- gaseous ZrCl2(OH)⁻, singlet, anion of: dichloro(hydroxo)zirconium: ωB97X-D3(BJ) Zr-Cl distance (center to ligand) 2.411 Å, Zr-O distance 1.968 Å, Cl-Zr-Cl angle 127 degrees, smallest Cl-Zr-O angle 116 degrees, largest Cl-Zr-O angle 117 degrees